First-principles data

When N trapped at a vacancy of Ru in RuO2 in P42/mnm (N next to 1 O, one O atom moved from its own site to a site of Ru) is calculated with RPBE on rescaled r²SCAN geometries (remark: not checked against measurements; run without spin, though r2SCAN would give the crystal moments), the vacancy trapping energy of interstitial nitrogen neglecting zero-point energy (positive when trapping is favorable) is 2.59 eV and the trapping energy of interstitial nitrogen at the vacancy (positive if trapping is favourable, including r2SCAN zero-point energy) is 2.56 eV.